Calculated properties

[RPBE on rescaled PBEsol geometries] cubic W(701) slab [#229], unreconstructed (100) vicinal (remark: not checked against measurements): surface energy = 3.76 J/m2; vs measured: W (Im-3m): mean surface energy 2.9 J/m²
[binary-encounter-Bethe (BEB) theory on Hartree-Fock orbitals with an ωB97M-V threshold] gaseous GaMeBr2, name: dibromo(methyl)gallium (remark: this method missed its lab check): peak total electron-impact ionization cross section = 13.4 Å²
[r2SCAN+rVV10] SiO2 glass with six Si atoms per OH group (represented by Si36O75H6), reaction Si-OH + HBr → Si-Br + H2O of one molecule with one Si-OH bond, local geometry of one 1.61 Å bond selected for an energetically low transition state: target Si linked to 4 O, outgoing O to 1 H and 1 Si at 125° relative to the reacting bond (remark: barely checked against measurements; the glass is a bond-switching model; probably about 0.2 eV too low, to judge by coupled cluster on molecules; the highest of 2 saddles): transition-state energy (relative to the free gas and the empty glass) = 0.59 eV, activation barrier (from the molecule's lowest state beside the bond) = 0.78 eV
[ωB97M-V/SMD//B3LYP-D4] first transition state in aqueous cleavage of the Si-O bond of Si(CH3)(OH)2-OSiH3 (cluster model of a low-k organosilicate) by HF2⁻, 1 further explicit water, etchant at 1 mol/L, associative path; at this point: Si-F forms: Si-O Wiberg bond order (bond to the leaving group) = 0.61, intrinsic atomic orbital charge on the central Si = 1.81 e, intrinsic atomic orbital charge on the leaving O = -1.04 e, Si-F Wiberg bond order (forming bond) = 0.24
[TASK on r2SCAN geometries] C-doped BAs (F-43m, 6.25% of As sites substituted, 2.3×10²¹ cm⁻³), neutral dopants on a regular lattice, r2SCAN cell of the dopant-free crystal, SOC off (remark: not checked against measurements): dopant scattering potential for holes (rms matrix element times cell volume, between states 0.93 Å⁻¹ apart and 0.52 eV from the band edge) = 30 eV Å³
[r2SCAN+rVV10] OH-terminated amorphous InGaZnO4 (6.9 OH nm⁻²), band of the umbrella of CH3 bonded to Si (2 modes per cell) at the reacting site before the step O-H* + O-SiMe2(NMe2)* → (O)2SiMe2* + HNMe2 (earlier: SiMe2(NMe2)2 binds at O-H and loses NMe2 as HNMe2), supercell cross-section 1.2 nm² (remark: not checked against measurements; one small patch, and a learned potential made the glass): infrared intensity (per cell, field normal to the surface) = 30 km/mol
[DFT (r2SCAN)] wurtzite AlN [#186], nearest-neighbor Si_Al–B_Al pair, charge +1, C1 symmetry, local vibrational mode: the 3rd highest of 4, mostly of atoms other than the defect's B and Si, in a phonon gap: share of the mode's kinetic energy (on an N 1.55 Å from the defect's B) = 0.28, share of the mode's kinetic energy (on an N 1.56 Å from the defect's B, the higher in share of 2 such) = 0.10, share of the mode's kinetic energy (on a nearby N) = 0.07, share of the mode's kinetic energy (on an N 1.79 Å from the defect's Si) = 0.06, share of the mode's kinetic energy (on an N 1.56 Å from the defect's B, the lower in share of 2 such) = 0.03, share of the mode's kinetic energy (on an N 1.72 Å from the defect's Si) = 0.02
[HSE06 ΔSCF on r2SCAN geometries] antiferrodistortive SrTiO3, nearest-neighbor Mg_Ti–Al_Ti pair, charge -1, atom: O with 1 O at 1.54 Å, 1 Al at 1.87 Å and 2 Sr at 2.45 to 2.46 Å, 1.9 Å from the defect (remark: such values missed their lab check): core-level O 1s binding-energy shift (relative to the same site in the perfect crystal) = 2.71 eV, core-level O 1s binding-energy shift (relative to the mean over O's sites in the perfect crystal) = 2.72 eV
[r2SCAN ΔSCF] α-Al2O3 [R-3c], C on Al's site next to Y on Al's site, charge -1, atom: O with 1 C at 1.47 Å, 2 Al at 1.91 to 2.10 Å and 1 Y at 2.24 Å, 1.5 Å from the defect (remark: such values missed their lab check): core-level O 1s binding-energy shift (relative to the perfect crystal) = 0.55 eV, initial-state part of the O 1s shift (relative to the perfect crystal) = 0.87 eV, final-state (screening) part of the O 1s shift (relative to the perfect crystal) = -0.32 eV
[rev-vdW-DF2] SiO2(101) (α-cristobalite, 4.9 single silanols/nm²), band of the Si-O stretch of OH bonded to Si (one mode per cell) at the reacting site after the step O-SiMe3* + InMe3 → O-InMe2* + SiMe4 (earlier: SiMe3(NMe2) binds at O-H and loses NMe2 as HNMe2), supercell cross-section 1.6 nm² (remark: the product may have lower forms): mean length of the stretching bonds = 1.641 Å
[LAK on r2SCAN geometries] a-InZnO (In:Zn = 5:1), O atom (bonded to 1 In and 2 Zn; 1.98 Å from the defect) at interstitial H (charge +1; as a hydroxyl; nearest metals Zn at 2.5 Å, In at 2.6 Å, In at 2.7 Å, In at 2.9 Å and In at 3.1 Å) (remark: such values missed their lab check; a learned potential made the glass): quadrupole coupling C_Q of ¹⁷O = 2.94 MHz
[PBEsol on HSE06 geometries] monoclinic HfO2 [#14], nearest-neighbor Sn_Hf–Nb_Hf pair, charge 0, spin 1/2, about C1 symmetry, nucleus: Hf with 7 O at 2.05 to 2.26 Å, 4.04 Å from the atom with the most spin: net spin on the atom (in its Voronoi cell) = 0.005 electrons
[HISS] monoclinic ZrO2 [P21/c], Ir on Zr's site, net spin 0 μB at charge -1 and 1 μB at charge -2 (remark: a lower electronic state was found; one charge is never the lowest (negative U); the host also self-traps holes; such values missed their lab check): vertical emission energy if radiative (hole capture at charge -2) = 2.04 eV
[r2SCAN+rVV10] amorphous Zn2SiO4, reaction Zn-O + HF → Zn-F + H-O of one molecule with one Zn-O bond, at one 2.05 Å bond picked as typical, with the attacked Zn bonded to 4 O, and the leaving O to 1 Si and 2 Zn at angles of 104° and 116° to the bond, before the molecule comes (remark: a learned potential made the glass): Bader charge of the attacked Zn = 1.36 e, Bader charge of the leaving O = -1.49 e
[G0W0@ωB97X-D3(BJ)//ωB97X-D3(BJ)] gaseous ScCl2(NEt2), name: dichloro(diethylamido)scandium (remark: not checked against measurements): binding energy of occupied level 7 (counted from the highest, with levels of like energy grouped) = 12.9 eV, binding energy of occupied level 8 (counted from the highest, with levels of like energy grouped) = 13.1 eV, binding energy of occupied level 9 (counted from the highest, with levels of like energy grouped) = 13.8 eV, binding energy of occupied level 10 (counted from the highest, with levels of like energy grouped) = 14.2 eV, binding energy of occupied level 11 (counted from the highest, with levels of like energy grouped) = 14.9 eV, binding energy of occupied level 12 (counted from the highest, with levels of like energy grouped) = 15.3 eV
[r2SCAN+rVV10] (Ga, Gd)-codoped w-AlN with Ga on 4.17% and Gd on 4.17% of cation sites, no applied stress, one SQS realization with cell contents Al44Ga2Gd2N48, uniformly poled (one domain) (remark: this method missed its lab check): piezoelectric constant d33 = 5.6 pm/V, piezoelectric constant d31 = -2.4 pm/V, piezoelectric constant d15 = -3.2 pm/V, piezoelectric constant d33,f of a clamped film (along c) = 4.15 pm/V